DFT results

formula  symmetry  functional  remark  result
RbAcTe2O8  C2/m  r²SCAN  -  mean Bader charge (Rb) 0.89 e; mean Bader charge (Ac) 2.43 e; mean Bader charge (Te) 3.34 e; mean Bader charge (O) -1.25 e
Tl2PrBiS4  P2/m  r²SCAN+rVV10 shifted to the HSE06 gap  4f levels left out  calculated onset above band gap 0.60 eV; onset of direct absorption at 10 per μm 2.67 eV; direct absorption at 589 nm 2.4 per μm; efficiency of an ideal solar cell 0.5 μm thick by direct absorption 16.5 %
TlPuS2  P63/mmc  r²SCAN+rVV10  -  hole mass (in the ab plane) 0.52 m_e
K2BaCaSb2  Pmc2_1  r²SCAN+rVV10  -  nearest neighbours (Ca–Sb) 3.11 Å; nearest neighbours (Ba–Sb) 3.47 Å; nearest neighbours (K–Sb) 3.47 Å
CrMn3Ir12  P4/mmm  r²SCAN  -  states at the Fermi level per eV per atom of its element (Cr 3d) 0.55; states at the Fermi level per eV per atom of its element (Mn 3d) 0.55; states at the Fermi level per eV per atom of its element (Ir 5d) 0.82
Y4CI5  C2/m  r²SCAN+rVV10  -  reflectance (450 nm) 17 %; reflectance (550 nm) 20 %; reflectance (633 nm) 27 %; reflectance (650 nm) 27 %
Y3IrPd2  Cmmm  r²SCAN  -  states at the Fermi level 0.51 per eV per atom
La3SbP  Pnma  r²SCAN+rVV10  -  nearest neighbours (La–P) 2.82 Å; nearest neighbours (La–Sb) 3.36 Å